DFT results

Within optB88-vdW//rev-vdW-DF2, adsorbed OH on the (111) surface of molybdenum (1.2 nm² cell) (remark: at best metastable in rev-vdW-DF2) is found to have a mean formation energy per adsorbate (13.3 per nm², against H2O(g) and H2(g)) of -1.18 eV. Within r2SCAN+rVV10//rev-vdW-DF2, atomic O adlayer on Si-terminated C54-TiSi2(111) (1.36 nm² cell) (remark: not checked against measurements) is found to have a mean formation energy per adsorbate (0.7 per nm², against O2(g)) of -3.60 eV.